Simulation summary

## dissociation of adsorbed HCOOH into HCOO* and H* on Ru(0001) carrying 0.6 p-cymene per nm², 1.59 nm² cell, cymene: p-cymene
rev-vdW-DF2 results
remark: this method missed its lab check on clean surfaces' barriers; the clean surface's cell may differ in width
energy of the transition state less that on the clean surface, both relative to the gas: -0.02 eV

## the reaction HCOOH* → COOH* + H* on Mo(110) precovered with 1.7 (CH3)3CN per nm², 1.75 nm² cell
optB88-vdW//rev-vdW-DF2 results
remark: the same calculation in rev-vdW-DF2 missed its lab check on clean surfaces' barriers; the clean surface's cell may differ in width
energy of the transition state less that on the clean surface, both relative to the gas: -0.12 eV

## the reaction Rh(CH2CHCHCH2)(Cp)* → Rh(CH2CHCCH2)(Cp)* + H* on Rh(211) precovered with 7.9 NH per nm², 1.78 nm² cell
r2SCAN+rVV10//rev-vdW-DF2 results
remark: the same calculation in rev-vdW-DF2 missed its lab check on clean surfaces' barriers; the slab's lower magnetic state isn't used; it binds differently on the clean surface
energy of the transition state less that on the clean surface, both relative to the gas: 2.55 eV

## step SiH₄* + Cl* → SiH₃* + HCl* on Si-terminated Mo₃Si(110) at a pre-existing Cl coverage of 8.9 per nm², periodic surface cell of 1.35 square nanometres
r2SCAN+rVV10//rev-vdW-DF2 results
remark: the same calculation in rev-vdW-DF2 missed its lab check on clean surfaces' barriers; the layer rearranges into a higher form than its reference, and a lower one may exist; it binds differently on the clean surface
energy of the transition state less that on the clean surface, both relative to the gas: 3.22 eV

## Si₃H₈* + Cl* → SiH₃SiH₂SiH₂* + HCl* on Si-terminated tetragonal WSi₂(112) at a precoverage of 8.0 Cl/nm², periodic surface cell of 1.24 square nanometres
RPBE//rev-vdW-DF2 results
remark: the layer has a lower arrangement that the search missed; the barrier may be too high, as the path starts above the reactants' lowest state; the surface itself rearranges; the layer rearranges into a higher form than its reference, and a lower one may exist; may include a further rebuilding of the surface
energy of the transition state less that on the clean surface, both relative to the gas: 2.36 eV

## the reaction Al(CH3)3Br* → Al(CH3)3* + Br* on Al-terminated Al3Ta(110) precovered with 8.6 C per nm², 1.4 nm² cell
r2SCAN+rVV10//rev-vdW-DF2 results
remark: the same calculation in rev-vdW-DF2 missed its lab check on clean surfaces' barriers; the layer has a lower arrangement that the search missed; the surface itself rearranges; counts from the reactant's rearranged layer; may include a further rebuilding of the surface; the clean surface's value is doubtful
energy of the transition state less that on the clean surface, both relative to the gas: -0.69 eV

## elementary step SiH₃Cl* → SiH₃* + Cl* on the Co/Si-terminated CoSi(100) surface precovered by 0.6 iPr-dad nm⁻², 1.56 nm² cell, iPr-dad: 1,4-diisopropyl-1,4-diazabutadiene
rev-vdW-DF2 results
remark: this method missed its lab check on clean surfaces' barriers; the clean surface's value is doubtful; the clean surface's cell may differ in width
energy of the transition state less that on the clean surface, both relative to the gas: -0.19 eV

## the reaction H2* → 2 H* on Ir(111) precovered with 7.8 NH per nm², 1.03 nm² cell
RPBE//rev-vdW-DF2 results
remark: the layer has a lower arrangement that the search missed; the barrier may be too high, as the path starts above the reactants' lowest state; counts from the reactant's rearranged layer; the top may be too high, as its layer is in a higher form than the reactant's; the saddle is mainly another motion than the bond's breaking; the clean surface's value is doubtful
energy of the transition state less that on the clean surface, both relative to the gas: 0.42 eV